At the DFT-HSE06 level, the (11-20) surface of MgYCuP2 (space group P3m1) (4.0 Å film) shows a calculated band gap of 2.0 eV. At the DFT-PBEsol level, the (001) surface of V2Pd5 (space group C2/c, no. 15) (slab thickness = 10.4 Å) shows a calculated band gap of 0.0 eV. At the TM level, the (11-20) surface of HfZr2NbN4 (space group R3m) (4.8 Å film) shows a calculated band gap of 0.0 eV. At the SCAN0 level, BeCu2GeS4 (space group C2, no. 5) shows a calculated band gap of 3.0 eV. According to DFT-HSE06, HfZrAs2S2 (space group Imm2) has a calculated band gap of 0.0 eV. According to HISS+SOC, the (100) surface of ordered Mg0.2Cd0.4Zn0.4S (space group Imm2, no. 44) (slab thickness = 7.9 Å) has a calculated band gap of 3.5 eV. At the DFT-HSE06 level, the (110) surface of K2Pd3Se4 (space group Fmmm) (10.9 Å film) shows a calculated band gap of 0.0 eV. At the r²SCAN+D3(BJ) level, Ti3TaS2Te5Se (space group Pm) shows a calculated band gap of 0.0 eV.